DFT results

Neutral tantalum on the ruthenium site in Ta₃Ru (Fm3̄m, #225) (supercell size: 32 atoms, chemical potential limit: Ru-rich) was studied in PET-OMAD-S (machine-learned potential), where its formation energy E_f equals 0.69 eV.